With r2SCAN meta-GGA, we obtain for interstitial H next to interstitial O in monoclinic HfO2 (space group P21/c) (charge +1, on the O site with 3 Hf at 2.04 to 2.14 Å) a Bader charge on a single O atom at 2.7 Å from the defect centre of -0.71 e, a Bader charge on a single O atom at 2.8 Å from the defect centre of -1.35 e, a Bader charge on a single O atom at 3.1 Å from the defect centre of -1.31 e, a Bader charge on a single O atom at 3.2 Å from the defect centre of -1.29 e, a Bader charge on a single O atom at 3.5 Å from the defect centre of -1.35 e and a Bader charge on a single Hf atom at 3.5 Å from the defect centre of 2.67 e.

With PBE0-D3(BJ), we obtain for gaseous Ga(CH2Ph)Cl2 a permanent dipole moment of 2.88 D, an E_HOMO of -7.08 eV, a calculated HOMO-LUMO energy gap of 5.61 eV, a zero point energy of 318.4 kJ/mol, a standard absolute molar entropy, 298 K of 441 J/(mol K) and a harmonic wavenumber of the most intense infrared absorption of 430 1/cm.

With LAK ΔSCF on r²SCAN geometries, we obtain for an O atom (neighbours Zn at 1.99 Å (which has 4 O), Zn at 2.03 Å (4 O), Zn at 2.05 Å (4 O), In at 2.11 Å (5 O)) in amorphous indium gallium zinc oxide with an atomic ratio of In:Ga:Zn = 1:3:2 (no defects, quench #5) (remark: not checked against measurements; a learned potential made the glass) an O 1s binding energy relative to the average for oxygen in the defect-free film of -0.35 eV.

With r²SCAN+rVV10, we obtain for C₂F₆ adsorbed on hydroxylated α-Al₂O₃(0001) with 15.3 × 10¹⁴ bridging OH per cm² (molecularly adsorbed at 0.73 per nm²) (remark: not checked against measurements) an E_ad (negative values indicate attraction to the surface) of -0.30 eV.

Calculations on the reaction cyclo[CH2CH2CHCHCH]* → CpH* + H* on Si/Ti-terminated C54-TiSi2(131) (axes a < b < c) with harmonic transition-state theory on r²SCAN+rVV10//rev-vdW-DF2 (remark: the same calculation in rev-vdW-DF2 missed its lab check on barriers) yield a decadic logarithm of the forward rate coefficient in s⁻¹ at 200 °C of 9.0, a decadic logarithm of the forward rate coefficient in s⁻¹ at 300 °C of 9.7, a decadic logarithm of the forward rate coefficient in s⁻¹ at 400 °C of 10.2 and a base-10 logarithm of the per-site reverse rate constant in s⁻¹ at 300 °C and unit coverages of 10.4.

Calculations on the elementary step AlHI* → AlI* + H* at the Al/Sc-terminated (111) surface of Al₃Sc with harmonic transition-state theory on r²SCAN+rVV10//rev-vdW-DF2 (remark: the same calculation in rev-vdW-DF2 missed its lab check on barriers; no saddle, as the path falls straight to the products) yield a decadic logarithm of the forward rate coefficient in s⁻¹ at 200 °C of 10.0, a decadic logarithm of the forward rate coefficient in s⁻¹ at 300 °C of 10.5, a decadic logarithm of the forward rate coefficient in s⁻¹ at 400 °C of 10.9 and a base-10 logarithm of the per-site reverse rate constant in s⁻¹ at 300 °C and unit coverages of 7.8.

With r2SCAN meta-GGA, we obtain for the Se-H pair (Se_Si–Hᵢ) in c-Si (charge 0, C3v symmetry, local vibrational mode: the highest of 2, mainly a stretch of Si-H) (remark: a nearby empty level may soften the modes too much) a harmonic vibrational frequency of 1946 1/cm, a harmonic mode frequency ω (64-site supercell, Brillouin zone sampled at one point) of 1938 1/cm, a wavenumber ν̃ in the harmonic approximation for ²H on the defect's H site of 1396 1/cm and a harmonic wavenumber for ²⁸Si → ³⁰Si substitution at a site 1.52 Å from the H atom of the defect of 1944 1/cm.

Calculations on the gas-phase reaction SiH3Me + HF → SiH2MeF + H2 with CCSD(T)//PBE0-D3(BJ) yield a ΔH_rxn at 298 K of -123.8 kJ/mol.

With transition-state theory on HSE06-D3(BJ)//r²SCAN+rVV10, we obtain for the reaction C-H* + RuO4 → C-(RuO4·H)* at a full inhibitor layer of butylphosphonic acid (bound by BuPO3H2 + OH* → PC4H10O3* + H2O; 0.7 per nm²) on SiOCH model surface of methylated a-SiO₂ (2.8 Si-CH₃/nm², 1.4 OH/nm²) (10 Pa gas pressure, 1.45 nm² cell) (remark: not checked against measurements; one patch of a glass that a learned potential made; the slab may have a lower form; with estimated vibrations) a lg(k/s⁻¹) for the reaction starting from the adsorbed state, 250 °C of 1.1.

Calculations on SbCl₃ adsorbed on the bare (111) facet of Cu (coverage 1.14 per nm², reacted: split into Sb (on Cu) and 3 × Cl (on Cu), 3 Sb-Cl bonds opened) with rev-vdW-DF2 (remark: the same calculation in r2SCAN+rVV10 missed its lab check; other products may be lower) yield an adsorption energy with surface reaction, referenced to the gas-phase molecule (exothermic negative) of -3.14 eV.

With HSE06-D3(BJ)//r²SCAN+rVV10, we obtain for the reaction Si2H6(g) → Si2H5* + H* (dissociative adsorption) at the two atoms of one dimer (bare Ge and bare Ge) on bare Si(001)-2×1 surface (slab model with a 2.36 nm² lateral cell) (remark: r2SCAN+rVV10 missed its lab check on barriers) an activation energy with respect to the adsorbed reactant of 0.62 eV, a ΔE_TS with reactants at infinite separation as reference of -0.19 eV, a reverse barrier of 1.89 eV and an overall kinetic barrier (largest cumulative energy climb between any state and a later one) of 0.62 eV.

Calculations on the reaction HfCl4 → HfCl3* + Cl* at a full inhibitor layer of acetic acid (bound by AcOH + OH* → C2H3O2* + H2O; 5.7 per nm²) on Co native oxide surface model: wurtzite CoO(0001), 5.7 OH/nm², all bridging (10 Pa gas pressure, 1.40 nm² cell) with transition-state theory on rev-vdW-DF2//r²SCAN+rVV10 (remark: not checked against measurements; an unconfirmed saddle; in the adsorbed product the ligand only bridges to the surface; the product can fall back, so it assumes a further step that takes 1 s; this method nearly closes the oxide's gap; with estimated vibrations) yield a log₁₀ of the net reaction rate per surface site (s⁻¹) at 150 °C, side reactions ignored of -23.3, a log₁₀ of the net reaction rate per surface site (s⁻¹) at 250 °C, side reactions ignored of -21.3 and a log₁₀ of the net reaction rate per surface site (s⁻¹) at 350 °C, side reactions ignored of -19.9.